DFT results

formula  symmetry  case  method  result
Mg2GaSbN4  Pmn21  -  DFT (r2SCAN)  electronic permittivity by r2SCAN 5.12
Ca2Ta2O7  Fd-3m  -  r2SCAN, of the electrons alone, at long wavelengths  birefringence 0.000; refractive index 2.117
Rb3Y(BO3)2  Pnnm  -  r2SCAN+rVV10  volume 15.4 Å³ per atom
Ag8Au3  C2/m  -  DFT (r2SCAN)  shear modulus 30 GPa; Young's modulus 84 GPa
TiGaSi  Cmcm  -  DFT (r2SCAN)  shear modulus 90 GPa; Young's modulus 219 GPa
(111)-oriented Rb2Cd3SnP4 surface  Cm  -  DFT (r2SCAN)  surface energy 0.34 J/m²
(11-21)-oriented Zr6RuBi2 surface  P-62m  -  DFT (r2SCAN)  surface energy 1.41 J/m²
HfMnCo4  F-43m  (100) surface  DFT (r2SCAN)  work function 4.21 eV